AMSET without the carriers' screening of phonons (r²SCAN's bands fitted to HSE06's, with spin-orbit coupling) run on MgSb2 (I4122), temperature: 600, bands: hse06, carriers: holes, doping: 19 finished: hole POP scattering rate at 600 K (undoped crystal) = 54.4 per ps, S (AMSET, p = 10¹⁹ cm⁻³, T = 600 K) = 437 μV/K
AMSET without the carriers' screening of phonons (r²SCAN's bands fitted to HSE06's, with spin-orbit coupling) run on AuGaSe2 (Ibam), temperature: 600, bands: hse06, carriers: holes, doping: 19 finished: hole POP scattering rate at 600 K (undoped crystal) = 47.0 per ps, S (AMSET, p = 10¹⁹ cm⁻³, T = 600 K) = 264 μV/K
AMSET without the carriers' screening of phonons (r²SCAN's bands fitted to HSE06's, with spin-orbit coupling) run on OsMo2Te4 (P-1), temperature: 600, bands: hse06, carriers: holes, doping: 19 finished: hole POP scattering rate at 600 K (undoped crystal) = 7.1 per ps, S (AMSET, p = 10¹⁹ cm⁻³, T = 600 K) = 350 μV/K
AMSET without the carriers' screening of phonons (r²SCAN's bands fitted to HSE06's, with spin-orbit coupling) run on ZnSb2 (P4_12_12), temperature: 600, bands: hse06, carriers: holes, doping: 19 finished: hole POP scattering rate at 600 K (undoped crystal) = 12.8 per ps, S (AMSET, p = 10¹⁹ cm⁻³, T = 600 K) = 359 μV/K
AMSET without the carriers' screening of phonons (r²SCAN's bands fitted to HSE06's, with spin-orbit coupling) run on Ge2SeS (R3m), temperature: 600, bands: hse06, carriers: holes, doping: 19 finished: hole POP scattering rate at 600 K (undoped crystal) = 71.7 per ps, S (AMSET, p = 10¹⁹ cm⁻³, T = 600 K) = 337 μV/K
AMSET without the carriers' screening of phonons (r²SCAN's bands fitted to HSE06's, with spin-orbit coupling) run on Se8S (C2), temperature: 600, bands: hse06, carriers: holes, doping: 19 finished: hole POP scattering rate at 600 K (undoped crystal) = 60.7 per ps, S (AMSET, p = 10¹⁹ cm⁻³, T = 600 K) = 501 μV/K
AMSET without the carriers' screening of phonons (r²SCAN's bands fitted to HSE06's, with spin-orbit coupling) run on rucklidgeite (PbBi2Te4), temperature: 600, bands: hse06, carriers: holes, doping: 19 finished: hole POP scattering rate at 600 K (undoped crystal) = 102.0 per ps
AMSET without the carriers' screening of phonons (r²SCAN's bands fitted to HSE06's, with spin-orbit coupling) run on AgCuWTe4 (I222), temperature: 600, bands: hse06, carriers: holes, doping: 19 finished: hole POP scattering rate at 600 K (undoped crystal) = 27.2 per ps, S (AMSET, p = 10¹⁹ cm⁻³, T = 600 K) = 430 μV/K
AMSET without the carriers' screening of phonons (r²SCAN's bands fitted to HSE06's, with spin-orbit coupling) run on Sb2Te3 (P-3m1), temperature: 600, bands: hse06, carriers: holes, doping: 19 finished: hole POP scattering rate at 600 K (undoped crystal) = 52.1 per ps, S (AMSET, p = 10¹⁹ cm⁻³, T = 600 K) = 207 μV/K
AMSET without the carriers' screening of phonons (r²SCAN's bands fitted to HSE06's, with spin-orbit coupling) run on Te8S (C2), temperature: 600, bands: hse06, carriers: holes, doping: 19 finished: hole POP scattering rate at 600 K (undoped crystal) = 48.3 per ps, S (AMSET, p = 10¹⁹ cm⁻³, T = 600 K) = 401 μV/K
AMSET without the carriers' screening of phonons (r²SCAN's bands fitted to HSE06's, with spin-orbit coupling) run on Na2Ni3O7 (P-1), temperature: 600, bands: hse06, carriers: holes, doping: 19 finished: hole POP scattering rate at 600 K (undoped crystal) = 169.9 per ps, S (AMSET, p = 10¹⁹ cm⁻³, T = 600 K) = 692 μV/K